First-principles data

We ran PBEsol on the polar Pca2₁ phase of HfO₂ with 6.25 cat.% Ca and 12.5 cat.% Nb (stress-free, one quasi-random Hf26Nb4Ca2O64 cell, single domain, axis 1 the long one and 3 along the polarization as counted from fluorite) (remark: not checked against measurements; linear only in small strains) and found that its elastic constant C11 is 342 GPa, its elastic constant C22 is 376 GPa, its elastic constant C33 is 374 GPa, its elastic constant C23 is 128 GPa, its elastic constant C13 is 113 GPa and its elastic constant C12 is 134 GPa.
When polar orthorhombic (Pca21) ZrO2 with Y on 3.12% of the cation sites and Cl on 1.56% of the anion sites (stress-free, one quasi-random Zr31YO63Cl cell, single domain, axis 1 the long one and 3 along the polarization as counted from fluorite) is calculated with HSE06 (remark: not checked against measurements), the elastic constant C11 is 334 GPa, the elastic constant C22 is 383 GPa, the elastic constant C33 is 377 GPa, the elastic constant C23 is 123 GPa, the elastic constant C13 is 91 GPa and the elastic constant C12 is 127 GPa.
When Sn-doped polar orthorhombic Hf₀.₅Zr₀.₅O₂ (Pca2₁) with Sn on 6.25% of cation sites ((111) film at -2% biaxial strain, one quasi-random Hf15Zr15Sn2O64 cell, single domain, axis 1 the long one and 3 along the polarization as counted from fluorite) is calculated with r2SCAN (remark: not checked against measurements), the elastic constant C11 is 407 GPa, the elastic constant C22 is 414 GPa, the elastic constant C33 is 396 GPa, the elastic constant C23 is 137 GPa, the elastic constant C13 is 121 GPa and the elastic constant C12 is 166 GPa.
When La-substituted polar orthorhombic Hf₀.₂₅Zr₀.₇₅O₂ with La on 6.25% of cation sites and 1.56% of the O sites vacant to compensate it (stress-free, one quasi-random Zr23Hf7La2O63 cell, single domain, axis 1 the long one and 3 along the polarization as counted from fluorite) is calculated with LDA (remark: not checked against measurements), the elastic constant C11 is 373 GPa, the elastic constant C22 is 363 GPa, the elastic constant C33 is 356 GPa, the elastic constant C23 is 127 GPa, the elastic constant C13 is 125 GPa and the elastic constant C12 is 153 GPa.
When wurtzite AlN with Mg on 25% of the cation sites and Zr on 25% of the cation sites, with the dopants confined to every second basal plane (stress-free, Al24Mg12Zr12N48 cell, single domain) is calculated with r2SCAN+rVV10 (remark: not checked against measurements), the elastic constant C11 is 268 GPa, the elastic constant C12 is 120 GPa, the elastic constant C13 is 117 GPa, the elastic constant C33 is 197 GPa and the elastic constant C44 is 72 GPa.
When wurtzite ZnO with S on 8.33% of the anion sites (stress-free, Zn48O44S4 cell, single domain) is calculated with r2SCAN (remark: not checked against measurements), the elastic constant C11 is 197 GPa, the elastic constant C12 is 117 GPa, the elastic constant C13 is 105 GPa, the elastic constant C33 is 216 GPa and the elastic constant C44 is 37 GPa.